Computed values

Formula, Symmetry, System, Functional, Remark, Result
NbSe₄, P4/mcc, -, r²SCAN, -, mean density of states in a window of roughly ±0.2 eV centred on E_F 0.245 states/eV per atom
Zr₆RuIn, R3̄, -, r²SCAN, -, mean density of states in a window of roughly ±0.2 eV centred on E_F 0.980 states/eV per atom
VGaO2, R-3m, "(11-20) surface, 5.5 Å film", HSE, -, mean density of states in a window of roughly ±0.2 eV centred on E_F 0.169 states/eV per atom
ordered Ta₀.₈Nb₀.₂Mo, P4/mmm, "(110) surface plane, 6.8 Å film", vdW-DF2, doubtful, mean density of states in a window of roughly ±0.2 eV centred on E_F 1.145 states/eV per atom
ThAsS, P4/nmm, "(101) surface plane, 10.7 Å film", r²SCAN, doubtful, mean density of states in a window of roughly ±0.2 eV centred on E_F 0.261 states/eV per atom
YbNiGa, Pnma, "(001) surface plane, 3.7 Å film", HSEsol, -, mean density of states in a window of roughly ±0.2 eV centred on E_F 0.554 states/eV per atom
V₃Mn, Fm3̄m, -, BLYP, -, mean density of states in a window of roughly ±0.2 eV centred on E_F 0.999 states/eV per atom; average Fermi velocity 4.267 10⁵ m/s
Fe₄Pt₃Pd₂, C2/m, -, HSE, -, mean density of states in a window of roughly ±0.2 eV centred on E_F 0.337 states/eV per atom; spin polarization near the Fermi level -38.56 %; largest atomic spin magnetic moment 3.553 μ_B